Calculated properties

| Crystal | Space group | System | Functional | Remark | Result |
|---|---|---|---|---|---|
| lithium niobate-type MgO3Ti | - | (11-20) facet, t_film = 5.1 Å | LDA+U | - | ionization potential 6.6 eV |
| BaF6Si | R-3m, rhombohedral | (11-20) facet, t_film = 10.8 Å | HSEsol+SOC | - | theoretical minimum direct energy gap 9.221 eV |
| CGeSi | Cm, monoclinic | neutral vacancy on the carbon sublattice (VC) (site 1 of 2), simulation box of 36 atoms | r2SCAN meta-GGA | - | DOS near E_F (about ±0.4 eV) 0.119 states/eV per atom |
| TaCuAl6 | P4/mmm | neutral Al-on-Ta antisite, 32-atom cell | HSE06 hybrid DFT | - | DOS near E_F (about ±0.4 eV) 0.377 states/eV per atom |
| Al8As5PSb2 | Cm, monoclinic | neutral vacancy on the aluminum sublattice (VAl) (site 1 of 8), simulation box of 32 atoms | TPSSh | doubtful | total spin moment m_s of the cell 0.999 μ_B |
| Ag2Au | I4/mmm, tetragonal | neutral silver-on-gold antisite defect (AgAu), Au-rich case, periodic cell with 27 atoms | PET-MAD-S 1.6 (machine-learned potential) | - | formation energy E_f 0.1 eV |
| ZrPd4Al3 | R-3m | - | EAM (force field) | doubtful: it relaxed to a cell whose proportions differ from the given one's by over 8% | lowest ω_opt(Γ) (< 0 if imaginary) 56.98 cm⁻¹ |
| PdZn3 | I4/mmm, tetragonal | (100) facet, t_film = 7.4 Å | r2SCAN+SOC | - | DOS near E_F (about ±0.2 eV) 0.275 states/eV per atom |